Q: What does SOGGA give for YLa2O4Cl in P4/mmm?
A: The formation energy is -3.30 eV/atom.

Q: What does WC give for orthorhombic Cu₂InAlSe₄ in #39 (remark: doubtful: it includes the strain energy of another functional's geometry)?
A: The formation energy is -0.43 eV/atom.

Task: estimate the r²SCAN result for In3Ga2P5 in R-3m.
Answer: formation energy -0.05 eV/atom

Task: estimate the rev-vdW-DF2 result for tetragonal Nb₂Rh₂InSb in #122 (remark: doubtful: it includes the strain energy of another functional's geometry).
Answer: formation energy -0.33 eV/atom

Q: What does OFR2 give for orthorhombic Ag₂BiSbSe₄ in #67 (remark: doubtful: it includes the strain energy of another functional's geometry)?
A: The formation energy is -0.21 eV/atom.

Task: estimate the MACE-MPA-0 (machine-learned potential) result for trigonal Ca₃Sc₂ZrO₉ in #164.
Answer: formation energy -2.97 eV/atom

Task: estimate the GGA-PBEsol result for Li2HgSiSe4 in Ama2.
Answer: formation energy -0.71 eV/atom

Q: What does HSE06 give for rhombohedral Sn₃ZnS₄ in #166?
A: The formation energy is -0.38 eV/atom.